gaseous Cr(CO)4(PMe3)⁻, doublet, anion of: tetracarbonyl(trimethylphosphine)chromium by ωB97X-D3(BJ) => largest C-Cr-P angle 179 degrees